Calculated properties

Formula; Symmetry; Method; Remark; Enthalpy of formation [eV per atom]
PtRhAl2; I4/mmm; r2SCAN; -; -1.08
Ba2SrS3; Immm; PBEsol; -; -2.16
Y4PNS2; P2/m; HSE06; -; -2.00
Y3LuNi4Sb4; P-43m; SCAN+rVV10; doubtful: it includes the strain energy of another functional's geometry; -1.00
Hf8CoRhZn2; I4/mmm; PBEsol; -; -0.31
RaBaSrSe3; C2/m; r²SCAN+SOC; doubtful: it includes the strain energy of another functional's geometry; -2.32
NaBeSb; P63/mmc; PET-MAD-S 1.6 (machine-learned potential); -; -0.30
BaSrCaFeS6; F-43m; vdW-DF-cx; doubtful: it includes the strain energy of another functional's geometry; -1.40
NbSi2C3; I-4m2; MS-B86bl; -; 0.11
RhCu2Ga; P4/mmm; r²SCAN-L; doubtful: it includes the strain energy of another functional's geometry; -0.30
CoNiVSi3; I212121; r²SCAN+rVV10; -; -0.45
Ti2AuH2; I4/mmm; r2SCAN; -; -0.48
CuAlO2; I-42d; r2SCAN; -; -2.08
Hf3SSe3Te2; P3m1; BEEF-vdW; -; -1.19
TiCu4Al; F-43m; PBEsol; -; -0.13
Y2Si2O7; Fd-3m; LDA; -; -3.59
ZrRu2Si2; I4/mmm; r2SCAN; -; -0.84
CaLaPt4; Immm; rMS-RPBEl; -; -0.86
MgBeGeSiAs4; I-4; HSE06; -; -0.28
ScHfN2; P4/mmm; SCAN; doubtful: it includes the strain energy of another functional's geometry; -2.12
Ta3W5; Pmm2; r²SCAN+SOC; -; 0.05
Nb4GeSiN2; P-6m2; PET-OMAD-S (machine-learned potential); -; -0.83
ordered BaZn2Al0.5Ga0.5Sn; Amm2; AM05; doubtful: it includes the strain energy of another functional's geometry; -0.31
BaAg2Ga2; I4/mmm; PBEsol+D3(BJ); -; -0.31